Compound & Symmetry & Functional & HSE06 band gap pressure coefficient [meV per GPa] & dE_g/d(ln V) (HSE06) [eV] \\
\hline
CaCd$_{2}$P$_{2}$ & P-3m1 & HSE06, on r2SCAN's cells & 62 & -3.82 \\
Rb$_{2}$K$_{4}$CdP$_{2}$Te & R-3m & HSE06, on r2SCAN's cells & 136 & -2.14 \\
Tl$_{4}$SiO$_{4}$ (thallium orthosilicate) & P4$_{2}$/n & HSE06, on r2SCAN's cells & -147 & 3.51 \\
Cs$_{2}$K$_{4}$CdP$_{2}$Te & R-3m & HSE06, on r2SCAN's cells & 154 & -2.25 \\